Calculated properties

gas-phase reaction Ta(N(CH3)2)5 + SiH3OH → Ta(N(CH3)2)4(OSiH3) + HN(CH3)2, second reactant: a molecular model of a lone silanol, in its smallest model; surface modeled: silica by ωB97X-D3(BJ) => reacting Ta-N bond length in reactant 1 2.02 Å, Mayer bond order of the reacting Ta-N bond in the first reactant 1.10, Hirshfeld charge of Ta in the first reactant 0.73 e, bond distance d(H–O) (reactant 2, reacting bond) 0.96 Å, Mayer bond order of the reacting H-O bond in the second reactant 0.94